Computed values

LiCuGeF6 [P-31c] / r2SCAN meta-GGA / electron density of states mass: 0.59 m_e / effective density of conduction states at 300 K: 1.1e+19 per cm³ / distance to the next conduction band: 1.58 eV / hole mass: 14 m_e / hole density of states mass: 32 m_e / effective density of valence states at 300 K: 4.5e+21 per cm³
tantalum tetrachloride [C2/m] / r²SCAN+rVV10 / electron density of states mass: 2.9 m_e / effective density of conduction states at 300 K: 1.2e+20 per cm³ / distance to the next conduction band: 0.44 eV / hole density of states mass: 30 m_e / effective density of valence states at 300 K: 4.1e+21 per cm³ / distance to the next valence band: 1.19 eV